Simulation summary

Calculations on calcium borohydride diammoniate (space group #60) with DFT-HSE06 yield a calculated electronic band gap of 7.2 eV.
Calculations on Sr2V3O8(OH) (space group P21/m) with DFT-HSE06 yield a calculated electronic band gap of 3.1 eV.
With DFT-HSE06, we obtain for Pb2TiO7Se2ClF (space group #4) a calculated electronic band gap of 3.7 eV. When it is measured, the band gap is 3.34 eV (monoclinic).
With DFT-HSE06, we obtain for magnesium hexafluorogermanate (space group #225) a calculated electronic band gap of 8.4 eV.